DFT results

HSE12s+SOC run on WS2O [P6/mmm] finished: density of states within about 0.4 eV of the Fermi level = 0.256 states/eV per atom
HISS run on Zr3AlC2 [P63/mmc], fixed Ti3AlC2 cell finished: density of states within about 0.4 eV of the Fermi level = 0.210 states/eV per atom